W (Im-3m), ordered alloy with Ru on 1 of 16 W sites, neutral W15Ru cell of symmetry Pm-3m, in tension along [100], other stresses relaxed by PBEsol (remark: not checked against measurements; earlier instabilities weren't tested) → tensile σ_ideal (first true-stress peak) 25.9 GPa, engineering tensile strain at peak stress 12.5 %, solute-induced relative change in the host's ideal strength in tension -13.3 %
substitutional S at the Σ5(210)[001] symmetric tilt grain boundary in fcc Cu, coverage of 1 S per 0.14 nm² of grain boundary, strained in tension perpendicular to the boundary at 0 K without Poisson contraction, 30-site bicrystal supercell with a smallest lateral dimension of 3.6 Å and boundaries separated by 12 Å by r2SCAN (remark: not checked against measurements; less sure, as a step didn't converge; a rearranged structure's, as it gave way in part first, so it may depend much on the loading steps; usually a few % past an instability) → σ_ideal (peak normal tensile stress) 13.6 GPa
ZnSe (F-43m), in tension along [111], other stresses relaxed by PBEsol (remark: the same calculation in r2SCAN missed its lab check) → tensile σ_ideal (first true-stress peak) 10.6 GPa
ZrO2 (P21/c), baddeleyite structure, axes a < b < c, β = 99°, in tension along [001], other stresses relaxed by RPBE (remark: the same calculation in r2SCAN missed its lab check; the functionals may not fail in the same way) → tensile σ_ideal (first true-stress peak) 8.16 GPa
aluminium phosphide (AlP) (F-43m), tensile loading in the [111] direction, uniaxial stress state by RPBE (remark: the same calculation in r2SCAN missed its lab check) → tensile σ_ideal (first true-stress peak) 15.4 GPa
Σ5 (210)[001] symmetric tilt grain boundary in CsCl-type NiAl, T = 0 K, tension ⊥ GB, fixed transverse cell, 88-site bicrystal, min. width 5.7 Å, GB–GB distance 14 Å, E_cut = 450 eV by r2SCAN (remark: not checked against measurements; usually a few % past an instability) → σ_ideal (peak normal tensile stress) 18.8 GPa
boron phosphide (BP) (F-43m), tensile loading in the [111] direction, uniaxial stress state by PBEsol (remark: the same calculation in r2SCAN missed its lab check) → tensile σ_ideal (first true-stress peak) 37.9 GPa
hafnium dioxide (HfO2) (Pca2_1), polar orthorhombic, shortest axis b and longest a, tensile loading along [001] with the other five stress components relaxed by PBEsol (remark: the same calculation in r2SCAN missed its lab check; the functionals may not fail in the same way) → tensile σ_ideal (first true-stress peak) 25.8 GPa
NbAl3 (I4/mmm), D022 structure, under a constant hydrostatic pressure of 4 GPa, in tension along [001], other stresses relaxed, stress and strain counted from the hydrostatic state by PBEsol (remark: not checked against measurements; in r2SCAN an instability sets in before the peak) → tensile σ_ideal (first true-stress peak) 35.9 GPa, engineering tensile strain at peak stress 27.5 %
platinum dialuminide (PtAl2) (Fm-3m), fluorite phase, relaxed tensile test along [111], constant confining pressure of 4 GPa, σ and ε referenced to the hydrostatically compressed crystal by RPBE (remark: not checked against measurements; in r2SCAN an instability sets in before the peak) → tensile σ_ideal (first true-stress peak) 18.5 GPa, engineering tensile strain at peak stress 32.5 %
ZrB2 (P6/mmm), AlB2-type structure, in tension along [2-1-10], other stresses relaxed by RPBE (remark: the same calculation in r2SCAN missed its lab check; in r2SCAN an instability sets in before the peak) → tensile σ_ideal (first true-stress peak) 56.1 GPa
NbC (Fm-3m), in tension along [110], other stresses relaxed by RPBE (remark: the same calculation in r2SCAN missed its lab check; in r2SCAN an instability sets in before the peak) → tensile σ_ideal (first true-stress peak) 54.6 GPa
iridium monosilicide (IrSi) (Pnma), MnP-type, b < a < c, uniaxial tension along [100], all other stress components relaxed by r2SCAN (remark: this method missed its lab check) → tensile σ_ideal (first true-stress peak) 18.1 GPa, ideal strength to Young's modulus ratio 0.047
Cd substituting for Al at the Σ7 (321)[-111] symmetric tilt grain boundary in fcc Al, coverage of 1 Cd per 0.30 nm² of grain boundary, strained in tension perpendicular to the boundary at 0 K without Poisson contraction, 52-site bicrystal supercell with a smallest lateral dimension of 4.9 Å and boundaries separated by 14 Å by RPBE (remark: not checked against measurements; a rearranged structure's, as its atoms slid first; usually a few % past an instability) → σ_ideal (peak normal tensile stress) 6.1 GPa
boron arsenide (BAs) (F-43m), [111] tensile test under a steady hydrostatic tensile preload of 2 GPa, otherwise free to deform, stress and strain zeroed after preloading by HSE06 on r2SCAN geometries (remark: not checked against measurements) → estimated ideal tensile strength σ_ideal at the r2SCAN peak-stress strain 28.5 GPa
molybdenum (Mo) (Im-3m), ordered alloy with As substituting for 1 of 16 Mo atoms, neutral Mo15As supercell, space group Pm-3m, uniaxial tension along [100], transverse stresses relaxed by RPBE (remark: not checked against measurements; earlier instabilities weren't tested) → tensile σ_ideal (first true-stress peak) 21.5 GPa, engineering tensile strain at peak stress 12.5 %, solute-induced relative change in the host's ideal strength in tension -21.4 %
a perfect crystal of fluorite CoSi2, pulled normal to (111) at 0 K with the lateral lattice held and no shear, in its smallest cell, which allows no slip by RPBE (remark: not checked against measurements) → σ_ideal (peak normal tensile stress) 31.6 GPa
indium(III) phosphide (InP) (F-43m), ordered alloy with Cd substituting for 1 of 8 In atoms, electrically neutral F-43m cell of In7CdP8, tensile test along [111], fully relaxed apart from the imposed strain by PBEsol (remark: not checked against measurements; earlier instabilities weren't tested) → tensile σ_ideal (first true-stress peak) 12.6 GPa, engineering tensile strain at peak stress 17.5 %, solute-induced relative change in the host's ideal strength in tension 0.7 %